Calculated properties

4H-SiC (space group P63mc), Ti on Si's site next to interstitial F, in its lowest form at each charge by DD-r²SCAN (remark: not checked against measurements) → lowest principal value of the defect elastic dipole, q = +1, Fermi energy at the valence-band maximum (expansion positive) 19.1 eV, middle of the three eigenvalues of the elastic dipole P, charge state q = +1, Fermi level pinned at the VBM, P > 0 for expansion 19.1 eV, largest eigenvalue of the defect force-dipole tensor at charge +1, with the Fermi level at the valence band edge (positive when the defect expands the lattice) 27.7 eV
alpha-Al2O3 (space group R-3c), Zn-H pair (Zn_Al–H_i), energetically preferred configuration in each charge state by HSE06 (remark: not checked against measurements) → algebraically smallest eigenvalue of P_ij, the elastic dipole tensor, in the 0 charge state (positive if the crystal expands) 7.2 eV, intermediate principal elastic dipole component, charge 0 (sign convention: positive = expansive) 13.0 eV, maximum eigenvalue of the elastic dipole tensor P_ij for q = 0 (positive = expansive) 15.7 eV
2H-AlN, Zr-Zr pair (ZrAl–ZrAl), energetically preferred configuration in each charge state by HSE06 (remark: the spin is unsure; not checked against measurements) → algebraically smallest eigenvalue of P_ij, the elastic dipole tensor, in the 0 charge state (positive if the crystal expands) 11.0 eV, intermediate principal elastic dipole component, charge 0 (sign convention: positive = expansive) 30.9 eV, maximum eigenvalue of the elastic dipole tensor P_ij for q = 0 (positive = expansive) 31.3 eV
diamond-cubic Ge (space group Fd-3m), S on Ge's site next to interstitial H, in its lowest form at each charge by HSE06 → lowest principal value of the defect elastic dipole, q = +1, Fermi energy at the valence-band maximum (expansion positive) 0.4 eV, middle of the three eigenvalues of the elastic dipole P, charge state q = +1, Fermi level pinned at the VBM, P > 0 for expansion 0.4 eV, largest eigenvalue of the defect force-dipole tensor at charge +1, with the Fermi level at the valence band edge (positive when the defect expands the lattice) 13.3 eV
zinc-blende GaAs (space group F-43m), interstitial S, in the lowest form on its migration path by PBEsol (remark: the same calculation in r2SCAN missed its lab check) → algebraically smallest eigenvalue of P_ij, the elastic dipole tensor, in the 0 charge state (positive if the crystal expands) 4.0 eV, intermediate principal elastic dipole component, charge 0 (sign convention: positive = expansive) 5.8 eV, maximum eigenvalue of the elastic dipole tensor P_ij for q = 0 (positive = expansive) 18.6 eV
rhombohedral LaAlO3, Ga in an interstitial position (Ga_i), in the energetically most favorable arrangement on its migration route by PBEsol (remark: rough, as the host's stress is far from linear; a rival form or path lies close; not checked against measurements) → lowest principal value of the defect elastic dipole, q = +1, Fermi energy at the valence-band maximum (expansion positive) 20.7 eV, middle of the three eigenvalues of the elastic dipole P, charge state q = +1, Fermi level pinned at the VBM, P > 0 for expansion 23.8 eV, largest eigenvalue of the defect force-dipole tensor at charge +1, with the Fermi level at the valence band edge (positive when the defect expands the lattice) 38.5 eV
alpha-GaN, Fe-Mg pair (FeGa–MgGa), energetically preferred configuration in each charge state by r2SCAN (remark: not checked against measurements) → lowest principal value of the defect elastic dipole, q = -1, Fermi energy at the valence-band maximum (expansion positive) 4.2 eV, middle of the three eigenvalues of the elastic dipole P, charge state q = -1, Fermi level pinned at the VBM, P > 0 for expansion 4.3 eV, largest eigenvalue of the defect force-dipole tensor at charge -1, with the Fermi level at the valence band edge (positive when the defect expands the lattice) 5.3 eV
baddeleyite (ZrO2), Sc-Sc pair (ScZr–ScZr), energetically preferred configuration in each charge state by DD-r²SCAN (remark: not checked against measurements) → algebraically smallest eigenvalue of P_ij, the elastic dipole tensor, in the 0 charge state (positive if the crystal expands) -5.1 eV, intermediate principal elastic dipole component, charge 0 (sign convention: positive = expansive) -1.6 eV, maximum eigenvalue of the elastic dipole tensor P_ij for q = 0 (positive = expansive) 3.6 eV